Computed values

At the HSE06 level, a N_O-N_O pair in monoclinic HfO2 (P21/c) (4-fold Hf-coordinated O site (mean distance 2.20 Å) and 4-fold Hf-coordinated O site (mean distance 2.20 Å), total magnetic moment 1 μB for q = -1 and 0 μB for q = -2, metastable configuration for q = -2) (remark: one charge is never the lowest (negative U); the pair isn't bound at some charges; such energies were too low in their lab check) shows a vertical PL energy, conduction band electron captured by the defect at q = -1 of 2.55 eV and a vertical photoionisation energy for electron release from charge state -2 of 4.71 eV.